- SrPtO3 (P6322): r2SCAN+D3(BJ) direction-averaged hole mass m_h (harmonic mean) 2.187 m_0